ZrPd14Bi (P4/mmm) by r2SCAN meta-GGA → lattice parameter a 5.662 Å, cell length c 7.863 Å
BaTiF6, slab model of the (11-20) surface, ca. 7 Å thick, outermost fluorine exchanged for hydrogen by N12-SX → ionisation energy 7.30 eV